1. Ca2FeO3Cl [P4/nmm, tetragonal], (1 0 2) face, top layer a half-occupied layer of Cl, then O, Fe, Ca, O, O, Cl, Ca, Ca, a half-occupied layer of Cl and O: r²SCAN+U calculated gap at face 2.47 eV
2. Ti3SnO8 [Immm, orthorhombic], (0 0 1) face, top layer 2 O, then Ti3SnO4: r2SCAN meta-GGA calculated gap at face 1.89 eV
3. cobalt(II) chromate [Cmcm, orthorhombic], (1 1 2) face, top layer O, then O, O and CrO: r²SCAN+U calculated gap at face 1.77 eV
4. CuAu-ordered Ga2AsP [P-4m2, tetragonal], (1 1 2) face, top layer Ga2AsP, then Ga2AsP: r2SCAN meta-GGA calculated gap at face 1.21 eV
5. thallium(III) selenide [C2/c, monoclinic], (1 1 -1) face, top layer Tl, then Tl and Se: r²SCAN+rVV10 calculated gap at face 0.80 eV
6. CuScW2O8 [P-1, triclinic], (1 -1 1) face, top layer O, then O and O: r2SCAN meta-GGA calculated gap at face 1.10 eV
7. Sr4SnSe5 [I4, tetragonal], (1 3 0) face, top layer Sr4SnSe5, then Sr4SnSe5: r²SCAN+rVV10 calculated gap at face 2.13 eV
8. MgHg2CdSe4 [I-42m], (102) surface, ending in MgHg2CdSe4 over MgHg2CdSe4: r²SCAN+rVV10 calculated gap at face 0.64 eV
9. LiPdGaF6 [P-31c, trigonal], (0001) face, top layer a half-occupied layer of Pd, then 3 F: r2SCAN meta-GGA calculated gap at face 1.81 eV
10. BaAg2Te2 [Pnma], (210) surface, ending in 2 Ag over Ba: r²SCAN+rVV10 calculated gap at face 1.10 eV
11. Al5C3N [P6_3/mmc, hexagonal], (10-10) face, top layer Al3C2, then Al4C2N2: r2SCAN meta-GGA calculated gap at face 1.21 eV
12. perovskite copper(II) selenite [Pnma, orthorhombic], (1 0 1) face, top layer O, then 2 Se, 2 O and 2 O: r2SCAN meta-GGA calculated gap at face 0.84 eV
13. lithium orthoniobate [P2/c, monoclinic], (1 0 -1) face, top layer Li3NbO4, then Li3NbO4: r2SCAN meta-GGA calculated gap at face 4.02 eV
14. strontium nickel niobate [P-3m1, trigonal], (01-12) face, top layer a half-occupied layer of O, then SrNbO: r²SCAN+U calculated gap at face 3.09 eV
15. BaCu(SeO3)2 [C2/c, monoclinic], (0 1 0) face, top layer a half-occupied layer of O, then a half-occupied layer of O and 2 O: r2SCAN meta-GGA calculated gap at face 1.26 eV
16. Bi3InMo2O12 [C2/c], (100) surface, ending in O over O and Mo: r2SCAN meta-GGA calculated gap at face 3.18 eV